DFT results

vdW-DF-cx run on RhBi4 [No. 12], neutral vacant Bi site, supercell of 30 atoms finished: near-Fermi-level density of states (DOS, window half-width ≈ 0.4 eV) = 0.550 states/eV per atom
BEEF-vdW run on ScTiNi4Al2 [No. 123], Zr substituting for Ti, 1 out of 4 finished: near-Fermi-level density of states (DOS, window half-width ≈ 0.4 eV) = 0.708 states/eV per atom
SG4 run on Ta2Ni9Al [No. 123], neutral vacant Ta site, supercell of 48 atoms finished: near-Fermi-level density of states (DOS, window half-width ≈ 0.4 eV) = 0.371 states/eV per atom
PBEsol run on IrNiSi4 [No. 166], Ge substituting for Si (4-fold site), 1 out of 16 finished: near-Fermi-level density of states (DOS, window half-width ≈ 0.4 eV) = 0.257 states/eV per atom
BEEF-vdW run on LaNi4Zn2 [No. 139], neutral La-on-Zn antisite, supercell of 28 atoms finished: near-Fermi-level density of states (DOS, window half-width ≈ 0.4 eV) = 0.758 states/eV per atom
mBEEF run on NiB [No. 63] finished: near-Fermi-level density of states (DOS, window half-width ≈ 0.4 eV) = 0.291 states/eV per atom
HSE06 run on CaAu6Zn6 [No. 12] finished: near-Fermi-level density of states (DOS, window half-width ≈ 0.4 eV) = 0.251 states/eV per atom
PBEsol run on Pt6PdAl [P4/mmm], neutral Al vacancy, 32-atom cell finished: near-Fermi-level density of states (DOS, window half-width ≈ 0.4 eV) = 1.009 states/eV per atom
HSE06 run on Sc3RuGa3Ge2 [No. 157] finished: near-Fermi-level density of states (DOS, window half-width ≈ 0.4 eV) = 0.193 states/eV per atom
SG4 run on Y2RuIn3 [P63/mmc] finished: near-Fermi-level density of states (DOS, window half-width ≈ 0.4 eV) = 0.591 states/eV per atom
PBEsol run on Sr5Ga2Bi [Fmmm] finished: near-Fermi-level density of states (DOS, window half-width ≈ 0.4 eV) = 0.834 states/eV per atom
PBEsol run on ordered Hf0.5Zr1.5N [No. 65] finished: near-Fermi-level density of states (DOS, window half-width ≈ 0.4 eV) = 0.499 states/eV per atom
HSE06 run on Hf2ZrC3 [No. 12], neutral vacant C site (next to 3 Hf and 3 Zr), supercell of 24 atoms finished: near-Fermi-level density of states (DOS, window half-width ≈ 0.4 eV) = 0.159 states/eV per atom
r2SCAN run on Ti3AlC2 MAX phase, Au substituting for Al, x_Au = 12.5% finished: near-Fermi-level density of states (DOS, window half-width ≈ 0.4 eV) = 0.334 states/eV per atom
optB88-vdW run on ZrTaNb9 [No. 8] finished: near-Fermi-level density of states (DOS, window half-width ≈ 0.4 eV) = 1.448 states/eV per atom
PBEsol run on GdV2O4 [No. 141] (remark: not the ground state) finished: near-Fermi-level density of states (DOS, window half-width ≈ 0.4 eV) = 0.589 states/eV per atom, spin polarization ratio near the Fermi energy = 13.70 %, largest local magnetic moment (spin contribution) = 6.800 μ_B
PBEsol run on Ta3MoGa2C2 [No. 156], Li substituting for Ga (next to 6 Ga and 6 Ta), 1 out of 8 finished: near-Fermi-level density of states (DOS, window half-width ≈ 0.4 eV) = 0.410 states/eV per atom
PBEsol run on Ti4MoSi3 [No. 65], neutral Si-on-Mo antisite, supercell of 32 atoms finished: near-Fermi-level density of states (DOS, window half-width ≈ 0.4 eV) = 0.770 states/eV per atom
rev-vdW-DF2 run on NbMoSn4 [No. 140], Bi substituting for Sn, 1 out of 16 finished: near-Fermi-level density of states (DOS, window half-width ≈ 0.4 eV) = 0.589 states/eV per atom
HISS run on Y2Ir3Zn [No. 166], neutral Ir-on-Zn antisite, supercell of 24 atoms finished: near-Fermi-level density of states (DOS, window half-width ≈ 0.4 eV) = 0.506 states/eV per atom
HSE06 run on SrCa2YPd [P2/m], Pt substituting for Pd, 1 in 6 finished: near-Fermi-level density of states (DOS, window half-width ≈ 0.4 eV) = 0.718 states/eV per atom
optB88-vdW run on Zr2Ti4NbN7 [R-3m], Sn substituting for Ti (site 2 of 2), 25% Sn finished: near-Fermi-level density of states (DOS, window half-width ≈ 0.4 eV) = 0.326 states/eV per atom
r2SCAN run on Ti10Al3Sb3 [No. 189], Sn substituting for Sb, 1 out of 6 finished: near-Fermi-level density of states (DOS, window half-width ≈ 0.4 eV) = 0.777 states/eV per atom
r2SCAN+rVV10 run on Sc4PdNi2Ag [No. 166], neutral vacant Ni site, supercell of 32 atoms finished: near-Fermi-level density of states (DOS, window half-width ≈ 0.4 eV) = 0.691 states/eV per atom